First-principles data

When SiH3SiH2SiH2 adsorbed on Si-terminated IrSi(011) (axes b < a < c) precovered with 4.4 PF3 per nm² (in-plane cell area 1.57 nm²) is calculated with rev-vdW-DF2, the nearest surface Ir distance from adsorbate Si is 2.37 Å, the minimum Si-Si bond length between adsorbate and surface is 2.57 Å, the nearest surface Si distance from adsorbate H is 1.73 Å, the largest Si-H bond length inside the adsorbate is 1.60 Å and the longest silicon-silicon bond length in the adsorbate is 2.63 Å. We ran rev-vdW-DF2 on SiF2 adsorbed on Ir(100) and found that its nearest surface Ir distance from adsorbate Si is 2.37 Å and its adsorbate F–Si bond length is 1.60 Å.